* hexagonal Mo2Ti [P6_3/mmc], lattice parameters set to TiCr2 values: hybrid DFT (HSE06) D(E) averaged from about 0.4 eV below to about 0.4 eV above EF 0.462 states/eV per atom
* VMnFeMg [P4/nmm]: DFT (r2SCAN) (remark: doubtful) volume 15 A^3/atom
* tetragonal ordered Cs0.5Rb1.5S [P-4m2]: DFT-PBEsol elastic Debye temperature θD 147.8 K
* orthorhombic Cd2LaSrSi2 [Pmma]: hybrid DFT (HSE06) (remark: doubtful: it includes the strain energy of another functional's geometry) formation enthalpy -0.4 eV per atom